DFT results

| compound | space group | case | theory | result |
|---|---|---|---|---|
| Ba₃Cu₆SiGe₂ | C2/c | - | PBEsol | average volume per atom 21.1 Å³ per atom |
| Rh3Li2 | R-3m | - | MACE-MPA-0 (machine-learned potential) | lowest q = 0 optical phonon frequency ν_opt (minus sign if imaginary) 63.69 1/cm |
| Mg₁₂Zn₂In₃Ga | P6̄ | +3% biaxial strain in the (10-10) plane | HSE06 | calculated bandgap 0.00 eV |
| CrIr2Ge | Fm-3m | - | PBEsol+SOC | net magnetic moment μ 0.94 μB/atom |
| V₂CrMn | P4/mmm | - | MS-B86bl | density of states within about 0.2 eV of the Fermi energy 0.611 states/eV per atom; average Fermi velocity 4.345 10⁵ m/s |
| Cs2U2O7 | C2/m | +1.5% biaxial strain in the (001) plane | PET-OMat-S (machine-learned potential) | average volume per atom 20.9 Å³ per atom |
| COTe | R3m | +2% uniaxial strain along [11-20] | HSE06+D3 | c-axis lattice parameter 6.307 Å; theoretical density 2.815 g cm⁻³; average nearest-neighbour interatomic distance 1.413 Å; shortest C nearest-neighbour distance 1.157 Å; d_max from C to its first coordination shell 1.157 Å; avg. transverse strain εT -0.349 % |
| MgCd₃Zn₂Te₆ | Cm | - | MACE-MPA-0 (machine-learned potential) | average volume per atom 34.1 Å³ per atom |